DFT results

When Ni2AuSn4 (space group No. 166) is calculated with RPBE + Boltzmann transport (remark: the same calculation in r2SCAN missed its lab check), the ρph along the a axis at 373 K is 13.9 uOhm cm, the ρc(373 K), phonon-limited is 29.3 uOhm cm and the phonon-limited electrical resistivity at 373 K, averaged over directions is 16.8 uOhm cm. We ran PBEsol + Boltzmann transport on Lu2Ni2In (space group No. 65) (with the a axis shorter than b) (remark: the same calculation in r2SCAN missed its lab check) and found that its ρph along the a axis at 373 K is 12.9 uOhm cm, its ρb(373 K), phonon-limited is 40.9 uOhm cm, its ρc(373 K), phonon-limited is 16.2 uOhm cm and its phonon-limited electrical resistivity at 373 K, averaged over directions is 18.3 uOhm cm.